Computed values

[MACE-MPA-0 (machine-learned potential)] orthorhombic Al6NiPtTi4 (#44), (001) biaxial strain, ε = -0.5%: V/N = 15.1 A^3/atom
[r²SCAN] monoclinic CaCs2Mn2Te4 (#12), (010) biaxial strain, ε = +2.4%: V/N = 38.6 A^3/atom
[PET-OMat-S (machine-learned potential)] tetragonal CoFe4Pd3 (#123): V/N = 13.2 A^3/atom
[rev-vdW-DF2] Ca3Ag2Sn2As4 (P-3m1), -0.5% biaxial strain in the (0001) plane: V/N = 25.0 A^3/atom